{"formula": "NaNb6Se8", "sg": "No. 147", "xc": "r²SCAN", "calculated electronic band gap [eV]": 0.00}
{"formula": "CsAgI2", "sg": "No. 15", "xc": "HSE", "calculated electronic band gap [eV]": 3.55}
{"formula": "Mn4GeSe2", "sg": "No. 12", "xc": "HSE", "calculated electronic band gap [eV]": 1.54}
{"formula": "NiSO3·5H2O", "sg": "No. 1", "xc": "HSE", "calculated electronic band gap [eV]": 5.10}